With PBE, we obtain for the (111) surface plane of AuCu3-type LaPd3 (4.8 Å film) (remark: doubtful: it includes the strain energy of another functional's geometry) a surface energy of 0.97 J/m².
Calculations on the (110) surface plane of B1 barium monotelluride (7.4 Å film) with MACE-MPA-0 (machine-learned potential) yield a surface energy of 0.54 J/m².
With PBEsol, we obtain for the (010) surface plane of ditantalum pentoxide (Ta2O5) in Pmmn, #59 (13.0 Å film) a surface energy of 0.77 J/m².
With PET-OMAD-S (machine-learned potential), we obtain for the (100) surface plane of ScTaGa2Si2 in C2, #5 (4.5 Å film) a surface energy of 1.33 J/m².
Experimentally, TiO2 (rutile, P42/mnm) has a mean surface energy of 2.2 J/m² (surface enthalpy). Calculations on the (001) surface plane of baddeleyite titanium(IV) oxide (5.0 Å film) with PBE yield a surface energy of 0.49 J/m².
Calculations on the (100) surface plane of ordered Cd0.2Hg0.8Se in I-4m2, #119 (4.4 Å film) with AM05 (remark: doubtful: it includes the strain energy of another functional's geometry) yield a surface energy of 0.18 J/m².
Calculations on the (001) surface plane of rocksalt yttrium monoarsenide in Fm-3m, #225 (17.5 Å film) with PBE yield a surface energy of 0.65 J/m².
Calculations on the (101) surface plane of La2BiO2 in I4/mmm, #139 (3.9 Å film) with SevenNet-0 (machine-learned potential) yield a surface energy of 0.65 J/m².
With PBE, we obtain for the (001) surface of IrO2 in P42/mnm (8.0 Å film) a surface energy of 2.43 J/m².
Calculations on the (11-20) surface plane of TaWMo in P3m1, #156 (6.8 Å film) with PBEsol (remark: doubtful: it includes the strain energy of another functional's geometry) yield a surface energy of 3.33 J/m².
With TPSS, we obtain for the (110) surface of zinc-blende AlP in F-43m (11.7 Å film) (remark: doubtful: it includes the strain energy of another functional's geometry) a surface energy of 0.92 J/m².
With MACE-MPA-0 (machine-learned potential), we obtain for the (11-20) surface plane of Ba2PCl in R-3m, #166 (6.9 Å film) a surface energy of 0.60 J/m².